DFT results

Task: estimate the r²SCAN result for the Sr-Mn-Rh-Sn compound Sr₂MnRh₃Sn₄ [P-4m2].
Answer: Rh–Sn nearest-neighbor distance 2.66 Å, Mn–Sn nearest-neighbor distance 2.71 Å and Sr–Sn nearest-neighbor distance 3.45 Å

Task: estimate the r²SCAN result for the ytterbium copper silicide YbCuSi [P6₃/mmc].
Answer: occupation n_5d per Yb atom 2.0, E_F-referenced center of mass of the occupied Yb 5d partial DOS -3.29 eV, occupation n_4f per Yb atom 13.5, E_F-referenced center of mass of the occupied Yb 4f partial DOS -0.80 eV, occupation n_3d per Cu atom 9.7 and E_F-referenced center of mass of the occupied Cu 3d partial DOS -3.34 eV

Q: What does r²SCAN give for the Ti-Ta-Mn compound TiTaMn₄ [F-43m]?
A: The heat of formation is -0.07 eV per atom.

Task: estimate the r2SCAN shifted to the HSE06 gap result for the lithium plutonium chloride Li₂PuCl₆ [P4₂/mnm].
Answer: refractive index n (λ → ∞) 1.82, high-frequency dielectric constant 3.32, n at 589 nm 1.88, birefringence in the long-wavelength limit 0.044, optical birefringence at 589 nm 0.039 and direct absorption onset at α = 1 μm⁻¹ 2.69 eV

Q: What does r²SCAN give for the hafnium gold carbide Hf₇AuC₅ [Cmcm]?
A: The computed E_gap is 0.00 eV.

Task: estimate the r²SCAN result for the magnesium niobium rhodium boride Mg₂NbRh₅B₂ [P4/mbm].
Answer: Nb-4d N(E_F) per eV per Nb atom 1.26, Rh-4d N(E_F) per eV per Rh atom 0.31 and B-2p N(E_F) per eV per B atom 0.12

Task: estimate the r²SCAN result for the V-Cr-Co compound VCr₂Co₅ [I4/mmm].
Answer: ρλ along the worst axis 73.7 ×10⁻¹⁶ Ω m²

Q: What does r2SCAN+rVV10 give for C13H14BN3O [P1]?
A: The ratio of bulk to shear moduli (K/G) is 1.97, the longitudinal sound velocity is 3.79 km s⁻¹, the shear sound velocity is 2.09 km s⁻¹, the average speed of sound is 2.33 km s⁻¹, the θ_D is 326 K and the minimal lattice thermal conductivity (k_min) is 0.98 W/(m K).

Task: estimate the r²SCAN result for the Ti-Co-Pd-Al compound Ti₂Co₂PdAl₅ [P4/mbm].
Answer: lightness (L*) 78, CIELAB a* 0.00, CIELAB b* 7 and C*_ab 7

Q: What does r²SCAN give for Cd₅As₃O₁₂Cl [P6₃/m]?
A: The EFG tensor eigenvalue V_zz for As is -2.72 ×10²¹ V/m², the As-site field-gradient asymmetry parameter is 0.89, the modulus of the arsenic nuclear quadrupole coupling e²Qq/h is 20.5 MHz, the highest As NQR frequency is 11.5 MHz, the EFG tensor eigenvalue V_zz for Cl is -14.0 ×10²¹ V/m² and the Cl-site field-gradient asymmetry parameter is 0.00.

Q: What does r²SCAN give for the Y-Zr-Pt compound YZrPt [Pnma]?
A: The occupation n_4d per Y atom is 2.0, the E_F-referenced center of mass of the occupied Y 4d partial DOS is -2.01 eV, the occupation n_4d per Zr atom is 3.1, the E_F-referenced center of mass of the occupied Zr 4d partial DOS is -2.10 eV, the occupation n_5d per Pt atom is 8.8 and the E_F-referenced center of mass of the occupied Pt 5d partial DOS is -3.97 eV.

Task: estimate the r2SCAN+rVV10 result for MgBr₂·9H₂O [C2/c].
Answer: occupation n_2p per O atom 5.1, mean energy of the filled oxygen 2p states measured from the valence band edge -4.13 eV, occupation n_1s per H atom 0.4, mean energy of the filled hydrogen 1s states measured from the valence band edge -6.95 eV, occupation n_4p per Br atom 5.6 and mean energy of the filled bromine 4p states measured from the valence band edge -0.37 eV